DFT results

[r²SCAN+U] triclinic Mn₂Fe₃Cr(PO₄)₆ (P1): elastic tensor component C11 = 181 GPa, elastic tensor component C12 = 114 GPa, elastic tensor component C13 = 92.9 GPa, elastic tensor component C22 = 207 GPa, elastic tensor component C23 = 102 GPa, elastic tensor component C33 = 213 GPa
[r2SCAN] LiB6O9F (Pna21): elastic tensor component C11 = 42.3 GPa, elastic tensor component C12 = 3.6 GPa, elastic tensor component C13 = 35.3 GPa, elastic tensor component C22 = 96.1 GPa, elastic tensor component C23 = 24.2 GPa, elastic tensor component C33 = 56.9 GPa
[r2SCAN] Y2Mg3Ni2 (Cmmm): elastic tensor component C11 = 78.0 GPa, elastic tensor component C12 = 44.5 GPa, elastic tensor component C13 = 54.0 GPa, elastic tensor component C22 = 80.9 GPa, elastic tensor component C23 = 33.0 GPa, elastic tensor component C33 = 80.2 GPa
[r2SCAN] hexagonal SrHgSn (P6₃mc): elastic tensor component C11 = 90.6 GPa, elastic tensor component C12 = 35.3 GPa, elastic tensor component C13 = 29.5 GPa, elastic tensor component C33 = 29.4 GPa, elastic tensor component C44 = 34.6 GPa